Q: What does DFT (PBEsol) give for trigonal SrSn2Se3 (P-3m1) (remark: doubtful: the gap is so narrow that the bands may be inverted)?
A: The mean electron mass is 0.15 electron masses.

Q: What does DFT (PBEsol) give for cubic RuNiZnGa (F-43m) (remark: without LO-TO splitting)?
A: The top optical phonon is 239 cm⁻¹.

Task: estimate the DFT (PBEsol) result for tetragonal Hg2CuSbS4 (I-42m).
Answer: energy of formation -0.2 eV per atom

Q: What does r2SCAN meta-GGA give for monoclinic ZnHg3SSeTe2 (Cm) (remark: doubtful: the gap is so narrow that the bands may be crossed or inverted)?
A: The calculated band gap is 0.0 eV.

Q: What does HSE12s+SOC give for tetragonal La4Pb3GeO4 (I4mm) (on the lattice of La4SnPb3O4)?
A: The calculated band gap is 0.0 eV.

Task: estimate the r2SCAN meta-GGA result for hexagonal TaRhNi (P6_3/mmc).
Answer: volume 14 Å³ per atom

Q: What does r2SCAN-L give for YPd2Zn (Fm-3m)?
A: The density of states within about 0.2 eV of the Fermi level is 0.534 states/eV per atom and the mean Fermi velocity is 6.923 10⁵ m/s.

Q: What does r2SCAN meta-GGA give for monoclinic MgCdTeS (Cm)?
A: The highest zone-centre vibration of the computed cell is 337.5 cm⁻¹ and the energy of mixing from MgCdS2 and MgCdTe2 in the Cm structure is 12.62 meV/atom.

Task: estimate the HSE06 hybrid DFT result for orthorhombic K2PtP2 (Cmcm).
Answer: mean electron mass 0.23 electron masses

Task: estimate the OFR2 result for monoclinic Mg6Hf2ZrIn3 (C2/m).
Answer: energy of formation -0.2 eV per atom

Q: What does HSE06 hybrid DFT give for monoclinic K2CdThTe2S2 (P2/m)?
A: The calculated band gap is 1.7 eV.

Q: What does DFT (PBEsol) give for tetragonal AgHg2GaTe4 (I-42m) (-1.2% biaxial strain in the (001) plane)?
A: The volume is 32 Å³ per atom.

Task: estimate the PET-MAD-S 1.6 (machine-learned potential) result for orthorhombic ordered PbSe0.5Te0.5 (Pmm2) (+2.4% uniaxial strain along [010], other dimensions held) (remark: without LO-TO splitting).
Answer: top optical phonon 91 cm⁻¹

Task: estimate the HSE06 hybrid DFT result for CdHfO3 (R-3) (+0.8% biaxial strain in the (10-10) plane) (remark: without LO-TO splitting).
Answer: top optical phonon 652 cm⁻¹

Task: estimate the HSE06 hybrid DFT result for delafossite AgAlO2 (R-3m) (+1.6% biaxial strain in the (10-10) plane) (remark: doubtful: the k-points may have missed a band edge, or a crossing of bands).
Answer: calculated smallest direct gap 4.241 eV

Q: What does MACE-MPA-0 (machine-learned potential) give for monoclinic CsAlS2 (C2/c)?
A: The bulk modulus is 14 GPa.